Fe2Ni2N [P4/mmm], +1.2% biaxial strain in the (001) plane by PBE → density of states within about 0.2 eV of the Fermi energy 0.893 states/eV per atom, spin polarization around the Fermi energy -65.40 %, largest local magnetic moment (spin contribution) 2.754 μ_B, strain energy E<sub>s</sub> 3.787 meV per atom, mean in-plane stress (negative in compression) 4.541 GPa
D0a NbNi<sub>3</sub> by PBE → density of states within about 0.2 eV of the Fermi energy 0.647 states/eV per atom
Co2SiGe [P4/mmm], -2% uniaxial strain along [110] by LDA (VWN) → density of states within about 0.2 eV of the Fermi energy 0.810 states/eV per atom, mean Fermi velocity ⟨v<sub>F</sub>⟩ 3.205 10⁵ m/s, spin polarization around the Fermi energy -32.21 %, largest local magnetic moment (spin contribution) 0.453 μ_B
HfTiSe<sub>2</sub>Te<sub>2</sub>, isolated sheet, +2.4% in-plane uniaxial strain perpendicular to the shortest lattice vector by PBE → density of states within about 0.2 eV of the Fermi energy 0.257 states/eV per atom, strain energy E<sub>s</sub> 3.733 meV per atom, 2D uniaxial stress σ (positive in tension) 1.111 N/m
bismuth nickel oxide [P4mm] by r²SCAN → density of states within about 0.2 eV of the Fermi energy 0.320 states/eV per atom
Sn<sub>7</sub>C [P-43m], -3% (001) biaxial strain by PBE → density of states within about 0.2 eV of the Fermi energy 0.347 states/eV per atom, strain energy E<sub>s</sub> 7.733 meV per atom, mean in-plane stress (negative in compression) -1.436 GPa
Pb<sub>3</sub>Si<sub>5</sub> [Amm2] by LDA → density of states within about 0.2 eV of the Fermi energy 0.156 states/eV per atom
B11 TiAg [P4/nmm], -0.75% uniaxial strain along [100] by PBEsol → density of states within about 0.2 eV of the Fermi energy 0.488 states/eV per atom, mean Fermi velocity ⟨v<sub>F</sub>⟩ 3.755 10⁵ m/s, strain energy E<sub>s</sub> 0.596 meV per atom, σ (uniaxial, tension positive) -1.192 GPa
hexagonal rhenium diboride by r²SCAN → density of states within about 0.2 eV of the Fermi energy 0.196 states/eV per atom, melting temperature 2583 K; vs experiment: melting point 2400 °C
ordered Ta<sub>0.5</sub>Nb<sub>0.5</sub>Co<sub>3</sub> [P4/mmm] by PBEsol → density of states within about 0.2 eV of the Fermi energy 0.922 states/eV per atom
HfOHCl [Pmm2] by PBE → density of states within about 0.2 eV of the Fermi energy 0.579 states/eV per atom, mean Fermi velocity ⟨v<sub>F</sub>⟩ 2.556 10⁵ m/s
BaSrNbPbO6 [Pmmm] by optB88-vdW → density of states within about 0.2 eV of the Fermi energy 0.061 states/eV per atom